rev-vdW-DF2 on r2SCAN+rVV10 geometries predicts that a lone iridium (Ir) atom on free-standing pristine graphene, lattice stretched 4% in both in-plane directions (remark: not checked against measurements) has a barrier to pass through the sheet from where it lands of 4.97 eV. r2SCAN-D4//ωB97X-D3(BJ) gives the gas-phase EI fragmentation pathway CHF2CH2 + e⁻ → CHF2CH + H⁺ + 2e⁻ (parent molecule: 2,2-difluoroethyl radical) (remark: not checked against measurements) a thermochemical threshold energy at 0 K of 18.21 eV. transition-state theory on r2SCAN+rVV10 gives the etch step (*O)3Si(CH3) + HF(g) + HF(g) → (*O)3SiF + CH4(g) + HF(g) (HF replacing CH3, with a second HF as the proton's relay) on amorphous SiO2 with 4.1 Si-CH3 per nm² (at the Si that starts bonded to O at 1.62, O at 1.64, O at 1.67 and C at 1.85 Å, whose 1.85 Å bond breaks, 1.45 nm² cell) (remark: this method missed its lab check on barriers; may include the release of crowding strain; one patch of a glass that a learned potential made; one site of one small amorphous model) a log10 of the rate constant of crossing the barrier in s⁻¹ (from the adsorbed state, 25 °C) of -24.2, a log10 of the rate constant of crossing the barrier in s⁻¹ (from the adsorbed state, 250 °C) of -9.1 and a log10 of the rate constant of crossing the barrier in s⁻¹ (from the adsorbed state, 600 °C) of -1.1. optB88-vdW//rev-vdW-DF2 gives Ru(CO)4* + O* → Ru(CO)3* + CO2* on Ru(0001) (remark: this method puts whole depositions too far uphill) a reaction energy (each species adsorbed separately) of 0.87 eV. r2SCAN meta-GGA predicts that an O atom (neighbours Zn at 1.96 Å (which has 4 O), In at 2.05 Å (4 O), Zn at 2.13 Å (5 O), In at 2.15 Å (6 O); 3.6 Å from the defect) at an O vacancy holding one H (charge -1; as H on metal; the missing O was bonded to 1 In and 2 Zn; nearest metals Zn at 1.9 Å, Zn at 2.2 Å, In at 2.4 Å, In at 2.8 Å and Zn at 3.1 Å) in amorphous In-Ga-Zn oxide (In:Ga:Zn = 2:1:3) (remark: not checked against measurements; a learned potential made the glass; it may ionize in a larger cell; metals trap two of the electrons, and in HSE06 such forms are almost never as stable as charge +1; without the cell's charged background, about 0.2 eV higher per unit of positive charge; with the core hole its sign may differ) has an initial-state O 1s binding-energy shift (relative to its element's mean in the defect-free film) of -0.66 eV and an initial-state O 1s binding-energy shift (relative to the same atom without the defect) of -0.88 eV. LAK + Landauer transport gives the Σ43 (556)[1-10] symmetric tilt grain boundary in bcc Nb (remark: the same calculation in r2SCAN missed its lab check; a lower structure may exist) a specific resistance of 0.480 fΩ m², a mean electron reflection probability of 47.0 % and a Landauer conductance per area of 0.9793 ×10¹⁵ S/m². scalar-relativistic Hartree-Fock predicts that the isolated neutral C–Sb diatomic system (energy: CM frame, scattering: classical, potential: repulsive part, state: lowest found) (remark: not checked against measurements) has a momentum-transfer cross section (at 100 eV) of 2.94 Å², a momentum-transfer cross section (at 300 eV) of 1.64 Å², a momentum-transfer cross section (at 1000 eV) of 0.778 Å² and a momentum-transfer cross section (at 3000 eV) of 0.336 Å². scalar-relativistic Hartree-Fock gives the isolated neutral F–Tc diatomic system (energy: CM frame, scattering: classical, potential: repulsive part, state: lowest found) (remark: not checked against measurements) a momentum-transfer cross section (at 100 eV) of 2.72 Å², a momentum-transfer cross section (at 300 eV) of 1.64 Å², a momentum-transfer cross section (at 1000 eV) of 0.856 Å² and a momentum-transfer cross section (at 3000 eV) of 0.394 Å². r2SCAN meta-GGA predicts that an O atom (bonded to 1 In and 2 Ga; 2.77 Å from the defect) at interstitial H (charge -1; as H on metal; nearest metals In at 1.9 Å, In at 1.9 Å, Zn at 3.0 Å, Ga at 3.3 Å and In at 3.4 Å) in amorphous phase of In-Ga-Zn-O with 2:2:1 cation stoichiometry (remark: not checked against measurements; a learned potential made the glass; usually not the lowest form at this charge; without the cell's charged background, about 0.2 eV higher per unit of positive charge; with the core hole its sign may differ) has an initial-state O 1s binding-energy shift (relative to its element's mean in the defect-free film) of 0.24 eV and an initial-state O 1s binding-energy shift (relative to the same atom without the defect) of -0.21 eV. rev-vdW-DF2 predicts that atomic chlorine adsorbed on the silicon-terminated (111) surface of C54-phase TiSi2 precovered with 18.4 silicon atoms per square nanometer (slab area 1.36 × 10⁻¹⁴ cm² per cell) (remark: this method missed its lab check on clean surfaces; the surface itself rearranges; the layer rearranges into a lower form than its reference; an adsorbed state may be short-lived; the layer is metastable) has an adsorption energy (negative if bound) of -4.07 eV and a change in adsorption energy from the clean surface (positive if weaker) of -0.78 eV. CCSD(T)//ωB97X-D3(BJ) gives cleavage of the SnH(OH)–OH bond in gas-phase SnH(OH)2 (remark: not checked against measurements) a bond dissociation energy at 0 K of 2.37 eV. r2SCAN+rVV10//rev-vdW-DF2 gives the reaction Ni(iPr-dad)2(g) + 3 Al(CH3)3(g) → NiAl3(s) + 6 CH3CCH(g) + 3/2 C2H2(g) + 4 HCN(g) + 14 H2(g) (iPr-dad: 1,4-diisopropyl-1,4-diazabutadiene) (remark: this method missed its lab check, putting depositions too far uphill) an electronic reaction energy of 27.52 eV, a reaction free energy with each gas at 1 bar (200 °C) of 10.17 eV, a reaction free energy with each gas at 1 bar (300 °C) of 7.25 eV and a reaction free energy with each gas at 1 bar (400 °C) of 4.32 eV. r2SCAN on r2SCAN+rVV10 geometries gives a free-standing (111) film of 2 cation layers cut from monoclinic (P21/c) Hf0.5Zr0.5O2 (Hf and Zr in alternate planes, with 4 H2O taken up on each face per 49 Å² cell) (remark: not checked against measurements) an energy relative to the bulk monoclinic (P21/c) phase and free H2O at 0 K of -149.4 meV per cation. PW6B95-D3(BJ)//ωB97X-D3(BJ) gives a gas-phase ligand-exchange intermediate (reactants Ni(CH2CHCH2)2 + SiH2Cl2, products Ni(CH2CHCH2)Cl + SiH2ClCH2CHCH2) (singlet, whose only reacting bonds are the old Ni-C and the new Ni-Cl and the new Si-C, off the path) (remark: not checked against measurements) an enthalpy at 298 K relative to the separated reactants of 47.6 kJ/mol. rev-vdW-DF2 with HSE06 band edges gives a P-on-As substitution in alpha-diarsenic tritelluride (#12) (4i Wyckoff site, 3 Te neighbours, mean distance 2.67 Å, chemical potentials set to the elemental phases) (remark: not checked against measurements) a formation energy with Fermi level in mid gap of 0.37 eV and a most stable charge with Fermi level in mid gap of 0.00 e. r2SCAN+rVV10 with PBEsol's Born charges and ε∞ gives perovskite-phase CaTiO3 (film orientation: (001), biaxial strain: +1%, space group: P1, axes: pseudocubic with a ≤ b, single domain, temperature: 0 K, fixed strain) (remark: this method missed its lab check; functionals disagree on how polar it is; the cell is polar, so this may be a frozen ferroelectric's response; r2SCAN+rVV10 overestimates undoped CaTiO3's permittivity) a permittivity between fields of ±1 MV/cm (normal to the film) of 136, a polarization induced by 1 MV/cm (normal to the film, in the stiffer sense) of 11.57 μC/cm² and an energy density stored at 1 MV/cm (normal to the film, in the stiffer sense) of 5.29 J/cm³.